Simulation summary

the gas-phase dissociative ionization e⁻ + SiF2(NCO) → SiF2⁺ + NCO + 2 e⁻ | r2SCAN-D4//ωB97X-D3(BJ) (remark: not checked against measurements) | thermodynamic energy threshold E_thr at 0 K: 13.68 eV